Calculated properties

r²SCAN-D4/SMD//B3LYP-D4 with 12 explicit outer waters run on the aqueous equilibrium [VO(OH)3] + C2H2O4 ⇌ [VO(C2O4)(OH)(H2O)2], ligand, in any protonation state: oxalate (remark: not checked against measurements, and ωB97M-V/SMD's mean absolute error on binding constants is 1.8 log units) finished: log K at 25 °C = 4.1
CCSD(T)//ωB97X-D3(BJ) run on ionizing electron–MoF5(OH) collision producing MoF5 + OH⁺ + 2e in the gas phase (remark: not checked against measurements; some of this molecule's thresholds have a large triples correction) finished: thermochemical reaction threshold ΔE(0 K) = 15.79 eV
r²SCAN on r²SCAN+rVV10 geometries run on hydrogenated amorphous silicon carbonitride (a-SiCN:H, 21 at.% H, Si46N32C26H28 cell), one Cl2 molecule, deepest energy well in a single cell, centered 1.98 Å from the closest atom of the undisturbed matrix, with a closest contact of 2.28 Å between Cl and H (remark: not checked against measurements; the glass is a bond-switching model; for the intact gas, which may also react with the glass) finished: incorporation energy relative to the isolated gas species (negative if bound) = 0.03 eV
LAK + Boltzmann transport with a constant mean free path run on LaMg2Pd in Cmcm, at the r2SCAN equilibrium geometry, lattice constants ordered a < c < b (remark: not checked against measurements) finished: three-axis-averaged transverse orbital Δρ/ρ(0) at Bℓ = 100 T nm (ℓ the mean free path) = 4.2 %, three-axis-averaged transverse orbital Δρ/ρ(0) at Bℓ = 1000 T nm (ℓ the mean free path) = 96 %, orbital Δρ/ρ (B ∥ I, three-axis average, Bℓ = 100 T nm) = 2.4 %, orbital Δρ/ρ (B ∥ I, three-axis average, Bℓ = 1000 T nm) = 30 %
r2SCAN run on a Si dangling bond (backed by two N and one O) near the interface of Si2N2O on Si(001), 3.4 Å into the amorphous Si2N2O from interface 2, total charge 0, reaction: Si-H + NH3 → Si-NH2 + H2 (remark: one path at one site in one model; the bonds that change differ from those named; only H's modes are counted; not checked against measurements) finished: zero-point vibrational energy (ZPVE) correction to the forward barrier height, with H = -0.187 eV, zero-point energy contribution to the forward reaction barrier for deuterium = -0.132 eV, ZPVE correction to the reverse reaction barrier with H = -0.029 eV, ΔZPE of the reverse barrier with deuterium = -0.021 eV, ZPE correction to the reaction energy (H) = -0.157 eV, reaction ZPE change, products minus reactants, with D = -0.111 eV
HSE06 run on wurtzite Al0.67Sc0.33N alloyed with B at 4.17% of the cation sites, fully relaxed, single Al30Sc16B2N48 SQS (remark: this method missed its lab check) finished: computed energy band gap (counting any defect levels) = 4.01 eV
r²SCAN + Boltzmann transport with a constant mean free path run on Ca2Pd2Ge in Fdd2, r²SCAN geometry, c < a < b setting (remark: not checked against measurements) finished: three-axis-averaged transverse orbital Δρ/ρ(0) at Bℓ = 100 T nm (ℓ the mean free path) = 3.5 %, three-axis-averaged transverse orbital Δρ/ρ(0) at Bℓ = 1000 T nm (ℓ the mean free path) = 130 %, orbital Δρ/ρ (B ∥ I, three-axis average, Bℓ = 100 T nm) = 1.6 %, orbital Δρ/ρ (B ∥ I, three-axis average, Bℓ = 1000 T nm) = 18 %
DD-r²SCAN run on diamond-cubic germanium, Au_{Ge} center, spin magnetic moments of 0 and 1 μB in charge states -1 and -2, respectively (remark: the spin is unsure; such values missed their lab check) finished: FWHM at 0 K of the luminescence from hole capture by a centre of charge -2 = 0.06 eV
rev-vdW-DF2 run on the reaction Rh(acac)* → Rh* + acac* on Rh(111), acac: acetylacetonate (remark: this method puts whole depositions too far uphill) finished: ΔrE for separately adsorbed species = 0.14 eV
PBEsol on rescaled r²SCAN geometries run on TiN in Fm-3m, free-standing 1.21 nm diameter [110] nanowire, 36 atoms per repeat, as Ti18N18, 300 K, current along the wire (remark: not checked against measurements) finished: G_ball = 5.47 G₀, ballistic conductance normalised to cross-sectional area = 0.376 ×10¹⁵ S/m², ballistic conductance per unit area relative to bulk = 0.297, bulk-normalized conductivity (CRTA, same τ as bulk) = 0.104, proportion of the ballistic conductance G_bal in the spin channel with the higher transmission = 51 %
r²SCAN on r²SCAN+rVV10 geometries run on bare Cu(111), O atom (in CO; bonded to C) of reacted COS (split into CO (on Cu) and S (on Cu)), coverage 1.14 per nm² (remark: other products may be lower) finished: Bader charge on O in the ground state = -1.06 e, Q_Bader of O (final state, incl. core-hole charge) = -0.72 e, Bader electrons gained by the adsorbate upon core-hole creation (overestimates the charge transfer) = 1.00
r²SCAN+rVV10 run on pristine monoclinic HfO2(-111), F atom (bonded to 2 Hf of the surface) of reacted XeF2 (split into Xe (on Hf) and 2 × F (on Hf)), areal coverage of 0.76 per square nanometer (remark: other products may be lower) finished: shortest adsorbate–surface F–Hf distance = 2.01 Å, maximum F–Hf bond distance to the substrate = 2.37 Å, z coordinate relative to the highest non-hydrogen atom of the slab without adsorbate = 0.2 Å